Simulation summary

We ran GGA-PBEsol on the band of the rock of CH3 bonded to Si (the lower in wavenumber of 2 such; one mode per cell) at the reacting site after the step O-H* + SiMe3(NEt2) → O-SiMe2(NEt2)* + CH4 on α-cristobalite SiO2(101) with a single-silanol density of 4.9 nm⁻² (A_cell = 1.6 nm²) (remark: such values missed their lab check in r2SCAN+rVV10; the product may have lower forms) and found that its band position (harmonic approximation) is 714 cm-1.

When the band of the scissor of GeH2 bonded to two Ge (mixed with the scissor of GeH2 bonded to Ge; one mode per cell) at the reacting site after the step Ge2H6(g) → Ge2H5* + H* (at the two atoms of one dimer (bare Ge and bare Ge)) on clean Si(001)-2×1 (2.4 nm² cell) is calculated with GGA-PBEsol (remark: the product may have lower forms), the band position (harmonic approximation) is 812 cm-1.